r²SCAN run on RbSrAu3 (space group No. 63) finished: cell volume per atom = 29 A^3/atom